Calculations on 2H-WS2 (P63/mmc) with V on 3.12% of the W sites (5.7×10²⁰ cm⁻³) (bulk layered crystal, periodic array of neutral dopants, at the undoped r2SCAN+rVV10 lattice, no spin-orbit coupling) with TASK on r2SCAN+rVV10 geometries (remark: the same calculation in HSE06 missed its lab check) yield a calculated change in the band gap (undoped host with as many holes in jellium) of 0.004 eV, an optical effective mass (undoped host with as many holes in jellium) of 0.740 m_e and a unscreened plasma energy (undoped host with as many holes in jellium) of 1.03 eV.

With harmonic transition-state theory on optB88-vdW//rev-vdW-DF2, we obtain for NH3* + F* → NH2* + HF* on Ru(0001) predosed to 11.8 F per nm² (1.02 nm² cell) (remark: the same calculation in rev-vdW-DF2 missed its lab check on clean surfaces' barriers; an adsorbed state may be short-lived) a log10 of the backward rate constant in s⁻¹ (300 °C, per site at unit coverages) of 5.2.

Calculations on the SiH3SiHSiH3 adsorbate on a C54-type TiSi2(111) slab with Si termination and 3.7 preadsorbed N(CH3)2 per nm² (1.36 nm² cell) with rev-vdW-DF2 (remark: this method missed its lab check on clean surfaces; the surface itself rearranges; the layer rearranges into a higher form than its reference, and a lower one may exist) yield a formation energy (against SiH4(g) and H2(g)) of 0.15 eV and a change in adsorption energy from the clean surface (positive if weaker) of 0.89 eV.

With HSE, we obtain for F on O's site next to Ti on Hf's site in HfO2 (space group Pca21) (charge +2, spin 1/2, on the O site with 3 Hf at a mean 2.10 Å, about C1 symmetry, nucleus: O with 1 Ti at 2.10 Å, 2 Hf at 2.16 to 2.33 Å and 1 O at 2.23 Å, with the most spin) (remark: the electron may be partly the host's own) an isotropic ¹⁷O hyperfine coupling a of -62.4 MHz, an axial ¹⁷O hyperfine coupling b (A∥ = a + 2b) of -93.4 MHz, a quadrupole coupling eQVzz/h of ¹⁷O of -8.65 MHz, a field-gradient asymmetry η of 0.11, a net spin on the atom (in its Voronoi cell) of 0.595 electrons and a net s spin on the atom (in its PAW sphere) of 0.012 electrons.

Calculations on a Zn atom (bonded to 3 O; 3.89 Å from the defect) at an O vacancy holding two H (charge +2; as one H on metal and a hydroxyl; the missing O was bonded to 2 Ga and 1 Zn; nearest metals Ga at 1.8 Å, Ga at 1.9 Å, Zn at 3.2 Å, Ga at 3.4 Å and Ga at 3.5 Å) in amorphous GaZnO_x (Ga/Zn = 2/1) with r²SCAN (remark: such values missed their lab check; a learned potential made the glass) yield a quadrupole coupling C_Q of ⁶⁷Zn of 43.9 MHz and a field-gradient asymmetry η of 0.32.

With r2SCAN+rVV10, we obtain for a short-circuited Pt(111)/Hf0.5Zr0.5O2(111)/Pt(111) capacitor with the film in the ferroelectric Pca2_1 phase (6 cation planes thick, ordered alloy, fcc Pt strained to fit the film, abrupt single-domain model, polarization counted from cubic fluorite, with 1/2 O removed and 1/2 N added for each outermost cation at its top interface, polarized toward the top interface, planes counted from the interface that the polarization points away from) (remark: not checked against measurements; an electrode reconstructed) an out-of-plane polar cation-anion offset in cation plane 1 of 0.12 Å, an out-of-plane polar cation-anion offset in cation plane 2 of 0.16 Å, an out-of-plane polar cation-anion offset in cation plane 3 of 0.16 Å, an out-of-plane polar cation-anion offset in cation plane 4 of 0.16 Å and an out-of-plane polar cation-anion offset in cation plane 5 of 0.16 Å.

With HSE06 on r2SCAN+rVV10 geometries, we obtain for polar orthorhombic (Pca21) Hf0.5Zr0.5O2 with Mg on 6.25% of the cation sites and Ta on 12.5% of the cation sites (stress-free, one quasi-random Hf13Zr13Ta4Mg2O64 cell, lowest unconstrained path found for polarization reversal in 32 formula units) (remark: not checked against measurements) a switching barrier of 38.2 meV per formula unit.

Calculations on an N vacancy near the interface of SiO2 on Si3N4 (model 2) (2.2 Å into the amorphous Si3N4 from interface 2, at a site bonded to 3 Si) with HSE (remark: one site in one model) yield a net spin moment (charge state 0) of 1 μB, a shortest distance across the vacancy, Si-Si (charge state 0) of 2.43 Å and a largest Hirshfeld spin of one atom, on Si (charge state 0) of 0.52 μB.

With HSE, we obtain for Cu on La's site in hexagonal La2O3 (space group P-3m1) (charge +2, spin 1, about C1 symmetry) (remark: a lower, rearranged state exists) a net spin on all the Cu atoms of 0.00 electrons, a net spin on all the La atoms of -0.01 electrons and a net spin on all the O atoms of 2.02 electrons.

Calculations on the reaction Cu(Cp)* → Cu* + (Cp)* on Al/Cu-terminated θ-CuAl2(101) with harmonic transition-state theory on optB88-vdW//rev-vdW-DF2 (remark: the same calculation in rev-vdW-DF2 missed its lab check on barriers; the saddle has no imaginary mode on a rigid slab; the surface itself rearranges) yield a log10 of the forward rate constant in s⁻¹ (200 °C) of 10.8, a log10 of the forward rate constant in s⁻¹ (300 °C) of 11.2, a log10 of the forward rate constant in s⁻¹ (400 °C) of 11.5 and a log10 of the backward rate constant in s⁻¹ (300 °C, per site at unit coverages) of 11.6.

Calculations on the removal of one surface atom as NH3(g) on HF-dosed β-Si3N4(0001) with 6.0 nm⁻² OH and 6.0 nm⁻² NH, at HF coverage 4.0 nm⁻² (1.50 nm² cell) with r2SCAN+rVV10 (remark: not checked against measurements; a rebuilt layer, which a real surface needn't reach; an upper bound; the starting surface has a lower form) yield a removal energy (at the easiest site found, with any ligands taken from the surface) of 0.53 eV.

With rev-vdW-DF2, we obtain for ScBr adsorbed on Sc/Si-terminated ScSi(010) (axes c < a < b) a net Bader charge on the adsorbate of -0.10 e, a work function change on adsorption (one adsorbate per 1.16 nm²) of 0.44 eV and a highest harmonic wavenumber of the adsorbate of 232 cm-1.

Calculations on Si–N bond scission by NH4⁺/HF2⁻ in water for the Si(OH)2F-NHSiH3 cluster model of silicon nitride (3 further explicit waters, etchant at 1 mol/L, its parts already together, associative path) with PBE0-D3(BJ)/SMD//B3LYP-D4 (remark: this method missed its lab check) yield a Gibbs energy of the reactant complex relative to the separated reactants (25 °C) of 9.5 kJ/mol, a Gibbs energy of the first transition state relative to the separated reactants (Si-F forms, 25 °C) of 44.0 kJ/mol, a Gibbs energy of the first intermediate relative to the separated reactants (adduct, 25 °C) of 13.4 kJ/mol, a Gibbs energy of the second transition state relative to the separated reactants (H transfer, 25 °C) of 20.4 kJ/mol, a Gibbs energy of the second intermediate relative to the separated reactants (adduct, 25 °C) of -3.2 kJ/mol and a Gibbs energy of the third transition state relative to the separated reactants (Si-N breaks, 25 °C) of 4.8 kJ/mol.

With harmonic transition-state theory on RPBE//rev-vdW-DF2, we obtain for the reaction Ru(dmbd)(CO)3* → Ru(CH3C(CH2)C(CH2)CH2)(CO)3* + H* on Al-terminated RuAl(100) precovered with 1.2 dmbd per nm² (1.61 nm² cell, dmbd: 2,3-dimethylbutadiene) (remark: the barrier may be far too high, as the path may not begin at the reactant's lowest pose; may be too fast, as any rise to the separated fragments isn't counted; the reactant is unbound in this method, so this means little) a log10 of the forward rate constant in s⁻¹ (200 °C) of -6.8, a log10 of the forward rate constant in s⁻¹ (300 °C) of -3.5 and a log10 of the forward rate constant in s⁻¹ (400 °C) of -1.1.

Calculations on an isolated 1.17 nm thick (110) slab of Au (space group Fm-3m) (8 atomic layers, 300 K, current along [1-10]) with PBEsol + non-self-consistent spin-orbit coupling on rescaled r2SCAN geometries (remark: not checked against measurements) yield a ratio to the bulk's conductivity (at the same constant relaxation time) of 0.994.

With rev-vdW-DF2, we obtain for the band of the O-H stretch of OH bonded to Hf (the 2nd highest in wavenumber of 3 such; one mode per cell) at the reacting site after the step O-HfCl(OH)2* + H2O → O-Hf(OH)3* + HCl (earlier: HfCl4 binds at O-H and loses Cl as HCl, then H2O replaces the grafted group's Cl with OH, releasing HCl (twice)) on hydroxylated (101) face of α-cristobalite SiO2 with 4.9 OH nm⁻² present as single silanols (1.6 nm² cell) (remark: the product may have lower forms) a mean length of the stretching bonds of 0.969 Å.